DFT results

trigonal BeGa₂Ti₃ (P-3m1) by DFT (PBE) (remark: doubtful: it includes the strain energy of another functional's geometry) => energy of mixing from BeTi and GaTi in the Pm-3m structure 11.84 meV/atom